Computed values

According to SevenNet-0+D3(BJ) (machine-learned potential), a two-dimensional structure of indium monotelluride (R3m, rhombohedral) (1 layer) has an energy of cleavage of 0.33 J m⁻². According to PET-OMat-S (machine-learned potential), a (100)-oriented surface of SnPb2Se2Te (Immm, orthorhombic) (4.3 Å film) has a surface energy of 0.15 J m⁻². According to PBEsol, aluminum at the zinc position (site 2 of 2) in ordered Cd0.5Zn0.5Te (P1, triclinic) (1 in 8) has a calculated widest gap in the density of states around EF of 0.769 eV and a calculated energy gap between occupied and unoccupied states of 0.000 eV. At the PBE level, a (010)-oriented surface of InGaAlBSb4 (Cm, monoclinic) (8.5 Å film) shows a ⟨dNN⟩ of 2.496 Å, a slab thickness between the outermost nuclei of 7.755 Å and a smallest interatomic separation of 2.235 Å.